Computed values

low-density non-crystalline InGaZnO4 (mass density 5.53 g/cm³), O atom (bonded to 2 In and 1 Zn; to 2 In and 2 Zn without the defect; 2.97 Å from the defect) at interstitial H (charge +1; as a hydroxyl; nearest metals Zn at 2.6 Å, In at 2.7 Å, In at 2.8 Å, Ga at 3.2 Å and Ga at 3.2 Å) by r2SCAN meta-GGA (remark: such values missed their lab check; a learned potential made the glass; includes a lasting rearrangement of the glass) → ¹⁷O quadrupolar coupling constant C_Q -4.72 MHz, EFG asymmetry parameter η 0.72
amorphous Ga2O3, O atom (bonded to 3 Ga; 3.47 Å from the defect) at an O vacancy (charge +2; the missing O was bonded to 3 Ga; nearest metals Ga at 2.2 Å, Ga at 2.4 Å, Ga at 2.7 Å, Ga at 3.4 Å and Ga at 3.5 Å) by LAK on r2SCAN geometries (remark: such values missed their lab check; a learned potential made the glass) → ¹⁷O quadrupolar coupling constant C_Q 5.79 MHz